Calculated properties

| Crystal | Space group | Functional | Highest Γ-point phonon frequency of the simulation cell [cm^-1] |
|---|---|---|---|
| aluminum antimonate (AlSbO$_4$) | Cmmm | LDA | 790.9 |
| lanthanum vanadate (LaVO$_4$) | I4$_1$/a | r2SCAN | 850.7 |